Simulation summary

Q: What does r2SCAN with HSE06 band edges give for Ru₂Si in contact with Ge(110)?
A: The electron injection barrier is 0.453 eV and the hole injection barrier is 0.200 eV.

Task: estimate the r2SCAN with HSE06 band edges result for ErSb in contact with ZnSe(001) (remark: this method failed a lab check: a barrier's change between two contacts on one III–V crystal; this method failed a lab check: a barrier's change between two nitrides or other such compounds on Si or Ge; 4f levels left out).
Answer: electron injection barrier 0.978 eV and hole injection barrier 1.31 eV

Q: What does r2SCAN with HSE06 band edges give for Sn on ZnSe(110) (remark: this method failed a lab check: a barrier's change between two contacts on one III–V crystal; this method failed a lab check: a barrier's change between two nitrides or other such compounds on Si or Ge)?
A: The electron injection barrier is 0.778 eV and the hole injection barrier is 1.51 eV.

Task: estimate the r2SCAN+rVV10 with HSE06 band edges result for Pmmn Cu3Al(001) on I-42d ZnSiAs2(110) (remark: this method failed a lab check: a barrier's change between two metals on one substrate).
Answer: electron injection barrier 0.967 eV and hole injection barrier 0.727 eV

Q: What does r2SCAN+rVV10 with HSE06 band edges give for a film of hexagonal MgB₂(101̄1) on cubic Gd₂O₃(110) (remark: this method failed a lab check: a barrier's change between two metals on one substrate; 4f levels left out)?
A: The electron injection barrier is 1.11 eV and the hole injection barrier is 4.28 eV.

Task: estimate the r2SCAN+rVV10 with HSE06 band edges result for a film of cubic SrTl(100) on orthorhombic BaZnOS(010) (remark: this method failed a lab check: a barrier's change between two metals on one substrate).
Answer: electron injection barrier 0.0710 eV and hole injection barrier 3.31 eV

Q: What does r2SCAN+rVV10 with HSE06 band edges give for a film of cubic LuPd(110) on tetragonal Ba₂HfS₄(001) (remark: this method failed a lab check: a barrier's change between two metals on one substrate)?
A: The electron injection barrier is -0.817 eV and the hole injection barrier is 2.44 eV.

Q: What does r2SCAN with HSE06 band edges give for NiSb on InGaAs2(110) (remark: this method failed a lab check: a barrier's change between two contacts on one III–V crystal; this method failed a lab check: a barrier's change between two nitrides or other such compounds on Si or Ge)?
A: The electron injection barrier is 0.0607 eV and the hole injection barrier is 0.458 eV.